{"compound": "reaction Mo(PhEt)2* → Mo(cyclo[C(CHCH3)CHCHCHCHCH])(PhEt)* + H* on Mo(110) precovered with 0.6 PhEt per nm²", "system": "1.75 nm² cell, PhEt: ethylbenzene", "method": "optB88-vdW//rev-vdW-DF2", "remark": "the same calculation in rev-vdW-DF2 missed its lab check on clean surfaces' barriers; any barrier to entering the layer is left out", "apparent activation barrier, referenced to the gas-phase reactant [eV]": -1.61}
{"compound": "cubic TiN", "space_group": "Fm3̄m, cubic", "system": "free-standing (100) slab, 0.64 nm thick,, [011] transport, 3 ML slab, 300 K", "method": "PBEsol on rescaled r2SCAN geometries", "remark": "not checked against measurements", "G_ball/W [G₀/nm]": 9.74, "Sharvin conductance per unit cross section GSh/A [×10¹⁵ S/m²]": 1.20, "specific ballistic conductance (G/A) divided by its bulk value": 0.943, "conductivity relative to bulk at the same constant relaxation time": 0.913}
{"compound": "GaCl(AsH₃) → GaCl + AsH₃ (gas phase)", "method": "ωB97M-V//ωB97X-D3(BJ)", "remark": "not checked against measurements", "bond dissociation energy at 0 K [eV]": 0.09}
{"compound": "the gas-phase ligand exchange MoO2Cl2 + SiH(CH3)3 → MoH(O)2Cl + SiCl(CH3)3", "method": "transition-state theory with Eckart tunneling on CCSD(T)//ωB97X-D3(BJ)", "remark": "not checked against measurements; its basis overbinds saddles with such heavy atoms, so the barrier is probably too low", "log₁₀ of the second-order rate constant (cm³ molecule⁻¹ s⁻¹) in the infinite-pressure limit at 100 °C": -26.1, "log₁₀ of the second-order rate constant (cm³ molecule⁻¹ s⁻¹) in the infinite-pressure limit at 200 °C": -23.7, "log₁₀ of the second-order rate constant (cm³ molecule⁻¹ s⁻¹) in the infinite-pressure limit at 300 °C": -22.2, "log₁₀ of the second-order rate constant (cm³ molecule⁻¹ s⁻¹) in the infinite-pressure limit at 400 °C": -21.1}